{"formula": "trigonal Ba3CdO9Pu2", "sg": "No. 150", "xc": "r2SCAN+U", "net magnetization [μ_B/atom]": 0.00}